With DFT-PBEsol, we obtain for Ba$_2$Cu$_2$Ga(310) surface (Immm, no. 71) a work function of 2.64 eV.